Calculated properties

formula; symmetry; system; functional; remark; result
ZrAgGe2; P4/nmm; -; PET-OMAD-S (machine-learned potential); -; average volume per atom 17.5 A^3/atom
orthorhombic Bi₂OS₂; Cmme; As at the S position (4-fold site), sublattice concentration 1/12; r2SCAN+D3(BJ); -; substitution energy E_sub 1.83 eV
orthorhombic CdZnSeTe; Pmn2₁; -; HSE; -; "calculated largest E_g near the Fermi energy 1.310 eV; calculated gap between the highest occupied and lowest unoccupied levels 1.310 eV"
Y8C4Bi; C2/m; neutral Y interstitial, 26-atom cell; r²SCAN; -; D(E) averaged from about 0.4 eV below to about 0.4 eV above E_F 0.699 states/eV per atom
NaTlCdTe2; C2/m; neutral Li interstitial, 30-atom cell, from the pure elements; SOGGA; doubtful; formation energy E_f -0.39 eV
tetragonal PtNi₈; I4/mmm; -; HSEsol; -; net magnetization 0.79 μB/atom
La2Pt4Al3Si; P-4m2; neutral La-on-Al antisite (5-fold site), 30-atom cell; r²SCAN; -; "mean radial shift ⟨Δr⟩ of the defect's first neighbours (negative if inward) 0.248 angstrom; maximum change in position of a host atom 0.321 angstrom"
orthorhombic LuScS₂Br₂; Pmm2; nanosheet, 1-layer slab; r2SCAN+D3(BJ); -; "⟨d_NN⟩ 2.633 angstrom; geometric thickness (center to center of the outermost atoms) 5.962 angstrom; unit-cell parameter a 3.834 angstrom; cell parameter along the b axis 5.162 angstrom"
rhombohedral Hf₂Zr₃C₂N₃; R3m; -; GGA-PBEsol; doubtful; D(E) averaged from about 0.4 eV below to about 0.4 eV above E_F 0.223 states/eV per atom
monoclinic K₂PbSSe; P2₁/m; (010) facet, slab thickness = 8.6 Å; GGA-PBEsol; -; surface energy σ 0.18 J m-2
monoclinic Mo₃S₅Te; Cm; nanosheet, 1-layer slab; r2SCAN+SOC; doubtful; E_vac − E_VBM 5.37 eV
orthorhombic FeCo₂PtNi₄; Pmmm; Zn at the Fe position, sublattice concentration 1/4; AM05; doubtful: it includes the strain energy of another functional's geometry; substitution energy E_sub -0.12 eV